H2S adsorbed on GaN(0001), with H on three in four of the top Ga atoms, coverage 0.95 per nm², intact
functional: r²SCAN+rVV10
remark: the slab has an unscreened polarization field
minimum S-Ga distance between adsorbate S and surface Ga: 2.46 Å
largest S-H bond length change upon adsorption: 0.018 Å

EtSH adsorbed on bare In0.5Ga0.5As(110), coverage 0.69 per nm², intact
functional: r²SCAN+rVV10
remark: the alloy is an ordered stand-in
minimum S-Ga distance between adsorbate S and surface Ga: 2.50 Å
largest S-H bond length change upon adsorption: 0.026 Å